{"compound": "SrMgZnIn2", "space_group": "I-4m2", "method": "HISS", "computed band gap E_g [eV]": 0.0}
{"compound": "BrCl2HRb4", "space_group": "P2/m, no. 10", "system": "uniaxial strain ε = +1% along [100]", "method": "B1WC", "mean atomic volume [A^3/atom]": 35}
{"compound": "AlInP2", "space_group": "Pmm2, no. 25", "method": "PET-MAD-S 1.6 (machine-learned potential)", "average κ_L at 300 K [W/mK]": 25.05, "average lattice thermal conductivity of the isotopically pure crystal at 300 K [W/mK]": 25.10}
{"compound": "HgGeS", "space_group": "P3m1", "method": "PBEsol", "N(E) within ~0.2 eV of E_F [states/eV per atom]": 0.197, "Fermi velocity averaged over the Fermi surface [10⁵ m/s]": 6.840, "modulus of rigidity (Hill average) [GPa]": 6.41, "Young's modulus (Voigt–Reuss–Hill average) [GPa]": 17.61, "C11 [GPa]": 44.88, "C12 [GPa]": 12.09}
{"compound": "Cu2GeS2Te", "space_group": "Cm, no. 8", "method": "MACE-MPA-0 (machine-learned potential)", "ω_max(Γ) of the simulation cell [1/cm]": 298.6}
{"compound": "CsN2V", "space_group": "Fd-3m, no. 227", "method": "LAK", "mean atomic volume [A^3/atom]": 19}
{"compound": "Hf2MgTi", "space_group": "P4/mmm, no. 123", "method": "HSE06", "mean atomic volume [A^3/atom]": 21}
{"compound": "CdHf3N4", "space_group": "Pm-3m, no. 221", "method": "PET-MAD-S 1.6 (machine-learned potential)", "remark": "without LO-TO splitting", "top zone-centre optical mode [1/cm]": 542}
{"compound": "Ba2La2O2S3", "space_group": "C2/m, no. 12", "method": "MGGAC", "computed smallest direct gap [eV]": 2.928}
{"compound": "W2Mo3", "space_group": "R-3m", "method": "PET-OMat-S (machine-learned potential)", "lowest zone-center optical phonon frequency (negative if imaginary) [1/cm]": 153.9}
{"compound": "ZnZr3N4", "space_group": "I4/mmm", "system": "on the lattice of MgZr3N4", "method": "HSE06", "computed band gap E_g [eV]": 0.0}
{"compound": "PbHgSeTe", "space_group": "P-6m2", "method": "optB88-vdW", "remark": "without LO-TO splitting", "top zone-centre optical mode [1/cm]": 139}